{"formula": "decomposition of adsorbed CHCCHC to adsorbed CCHC and adsorbed CH on Ir(111) with 5.8 preadsorbed O atoms per nm²", "case": "lateral cell area: 1.03 nm²", "xc": "harmonic transition-state theory on r2SCAN+rVV10//rev-vdW-DF2", "remark": "the same calculation in rev-vdW-DF2 missed its lab check on clean surfaces' barriers; the barrier may be too high, as the path starts above the reactants' lowest state; the layer rearranges into a higher form than its reference, and a lower one may exist", "log10 of the forward rate coefficient in s⁻¹ at 200 °C": -4.8, "log10 of the forward rate coefficient in s⁻¹ at 300 °C": -1.7, "log10 of the forward rate coefficient in s⁻¹ at 400 °C": 0.5, "log10 of the reverse rate coefficient in s⁻¹ per surface site at 300 °C, for unit coverages of the reacting species": -1.9}